Simulation summary

## amorphous InGaZnO4, In atom (bonded to 5 O; 2.20 Å from the defect) at an O vacancy (charge +2; the missing O was bonded to 2 In and 2 Zn; nearest metals Zn at 2.0 Å, In at 2.2 Å, In at 2.5 Å, Zn at 2.6 Å and Ga at 3.1 Å)
r²SCAN results
remark: not checked against measurements; a learned potential made the glass; includes a lasting rearrangement of the glass; without the cell's charged background, about 0.2 eV higher per unit of positive charge; with the core hole its sign may differ
initial-state In 1s binding-energy shift (relative to its element's mean in the defect-free film): 0.41 eV
initial-state In 1s binding-energy shift (relative to the same atom without the defect): 0.44 eV

## a-In–Ga–Zn–O with cation ratio In:Ga:Zn = 4:2:3, In atom (with a share of the trapped electrons; neighbours O at 2.16, 2.18, 2.25 and 2.38 Å; nearest metal Zn at 2.70 Å; 5.1 Å from the defect) at interstitial H (charge -1; as a hydroxyl; nearest metals In at 2.4 Å, In at 2.5 Å, Ga at 2.9 Å, Ga at 2.9 Å and In at 3.1 Å)
r²SCAN results
remark: not checked against measurements; a learned potential made the glass; it may ionize in a larger cell; metals trap two of the electrons, and in HSE06 such forms are almost never as stable as charge +1; includes a lasting rearrangement of the glass; without the cell's charged background, about 0.2 eV higher per unit of positive charge; with the core hole its sign may differ
initial-state In 1s binding-energy shift (relative to its element's mean in the defect-free film): -0.07 eV
initial-state In 1s binding-energy shift (relative to the same atom without the defect): -0.14 eV

## amorphous In-Ga-Zn oxide (In:Ga:Zn = 2:1:1), In atom (neighbours O at 2.05, 2.15, 2.20 and 2.20 Å; H at 1.80 Å; nearest metal In at 3.28 Å; 1.8 Å from the defect) at interstitial H (charge -1; as H on metal; nearest metals In at 1.8 Å, Ga at 2.4 Å, In at 2.6 Å, In at 3.2 Å and Zn at 3.4 Å)
r²SCAN results
remark: not checked against measurements; a learned potential made the glass; usually not the lowest form at this charge; includes a lasting rearrangement of the glass; without the cell's charged background, about 0.2 eV higher per unit of positive charge; with the core hole its sign may differ
initial-state In 1s binding-energy shift (relative to its element's mean in the defect-free film): -0.12 eV
initial-state In 1s binding-energy shift (relative to the same atom without the defect): -0.07 eV